DFT results

Task: estimate the PBEsol+DMFT result for Be5Fe (F-43m) (-1.5% [001] uniaxial strain).
Answer: max. long-lived d moment (PM state) 0.786 μB, largest unscreened (instantaneous) d-shell local moment 1.749 μB and quasiparticle mass enhancement 1/Z 1.782

Q: What does DFT (r2SCAN) give for MgCdBe2Se4 (P3m1)?
A: The volume is 22.1 Å³ per atom.

Task: estimate the DFT (PBEsol) result for Li3ScAs2 (P-3m1).
Answer: density of states N(E) averaged over approximately EF ± 0.2 eV 0.065 states/eV per atom, shear modulus (VRH average) 49.89 GPa, E_VRH 117.4 GPa, C11 135.6 GPa, C12 29.02 GPa and C13 25.39 GPa

Q: What does CHGNet 0.3.0+D3(BJ) (machine-learned potential) give for SbAlCl6 (C2/m) (+1% biaxial strain in the (010) plane)?
A: The volume is 27.9 Å³ per atom.